DFT results

At the HSE06 level, a neutral N vacancy (VN) (site 1 of 4) in In2GaAl3N6 (indium gallium aluminum nitride) (R3) (48-atom simulation cell) shows a computed largest Eg near the Fermi energy of 3.009 eV and a computed electronic gap between occupied and empty levels of 0.000 eV.
According to HSE12, a (110) film of Cs2CrF6 (about 13 Å thick, with Cl for the outermost F) has a magnetic moment of 0.22 Bohr magnetons per atom.
At the r2SCAN level, a (001)-oriented surface of CsTlF2 (cesium thallium fluoride) (C2/m) (film thickness 16.2 Å) shows a surface energy per unit area of 0.21 J/m².
At the PBEsol level, dititanium nitride(10-11) (P-31m) (film thickness 6.5 Å) shows a surface energy per unit area of 2.51 J/m².
According to HSE06, the (001) surface of V4AlSe8 (F-43m) (15.1 Å film) has a magnetic moment of 0.54 Bohr magnetons per atom.
According to PBEsol, a neutral Zn-on-Be antisite in BeCdZn2S4 (R3m) (32-atom cell) has a computed largest Eg near the Fermi energy of 1.677 eV and a computed electronic gap between occupied and empty levels of 1.677 eV.
According to HISS, Cd5SSeTe3(010) (Cm) (film thickness 6.7 Å) has an IP of 6.23 eV.
At the PBEsol level, intermetallic BaMg5Ga2 (Immm) shows an average DOS within approximately ±0.4 eV of the Fermi level of 0.416 states/eV per atom.
According to PBEsol, Ga substituting for Co in Co2CuAl2 (R-3m) (1 in 14) has a substitution energy E_sub of -0.63 eV.
According to vdW-DF3-opt1, palladium monoselenide (P6_3/mmc) has an average DOS within approximately ±0.4 eV of the Fermi level of 0.549 states/eV per atom.
At the PBEsol level, substitutional Bi on the Sr site (BiSr) in cubic perovskite strontium titanium trioxide (1 of 8 replaced) shows a substitution energy E_sub of 5.55 eV.
According to PBEsol+DMFT, intermetallic MnAu3 (P6_3/mmc) (remark: not the ground state) has a maximum long-time d-shell magnetic moment in the paramagnetic phase of 3.914 μB and an instantaneous d-shell moment (maximum over sites) of 3.991 μB.
At the HSE06 level, MgMnTeSe (Pmm2) shows a maximum local spin moment of 4.486 μB.
According to r2SCAN, substitutional W on the Ti site (WTi) (next to 6 C) in Ti8In2C3N3 (P-3m1) (W doping level: 12.5%) has a length of lattice vector a of 3.063 Å, a unit-cell parameter c of 23.96 Å, an average distance from the dopant site to its 6 nearest neighbors of 2.180 Å and a change in cell volume per atom of -0.256 %.
At the PBEsol level, the (001) surface of Pt4In (Imma) (20.8 Å film) shows a surface energy per unit area of 1.89 J/m².
According to DSH, Rb2Li4SbBi (Pmm2) has a computed largest Eg near the Fermi energy of 1.430 eV and a computed electronic gap between occupied and empty levels of 1.430 eV.
At the r2SCAN level, the (010) surface of HgZn2S3 (Fdd2) (11.7 Å film) shows an average nearest-neighbor distance ⟨dNN⟩ of 2.330 Å, a height difference between the highest and lowest nuclei in the film of 10.12 Å and a minimum nearest-neighbour distance of 2.248 Å.
According to r2SCAN, substitutional Fe on the Co site (FeCo) in CoGaGe (cobalt gallium germanide) (Pnma) (1 of 8 replaced) has a length of lattice vector a of 7.765 Å, a unit-cell edge length b of 3.995 Å, a unit-cell parameter c of 5.582 Å, an average distance from the dopant site to its 10 nearest neighbors of 2.480 Å and a change in cell volume per atom of 0.282 %.
At the HSE06 level, intermetallic Li2AuSn2(001) (I4_1/amd) (film thickness 14.7 Å) shows an E_vac − EF of 3.90 eV.
According to r2SCAN, substitutional Bi on the Se site (BiSe) in wurtzite magnesium selenide (1 of 36 replaced) has a length of lattice vector a of 4.229 Å, a unit-cell parameter c of 6.860 Å, an average distance from the dopant site to its 4 nearest neighbors of 2.827 Å and a change in cell volume per atom of 0.988 %.
According to r2SCAN, a neutral Cu-on-In antisite defect (CuIn) (4-fold site) in intermetallic Cu3In7 (Im-3m) (Cu-rich limit, 40-atom supercell) has a formation energy E_f of 0.55 eV.
According to PET-OMat-S (machine-learned potential), the (10-10) surface of Fe7GaAl4 (P-3m1) (10.5 Å film) has a surface energy per unit area of 2.10 J/m².
At the LDA level, a (010)-oriented surface of InGa3AlP5 (indium gallium aluminum phosphide) (Cm) (film thickness 3.9 Å) shows an IP of 5.84 eV.
According to r2SCAN, Zr3NO(0001) (R-3) (film thickness 5.2 Å) has a surface energy per unit area of 1.72 J/m².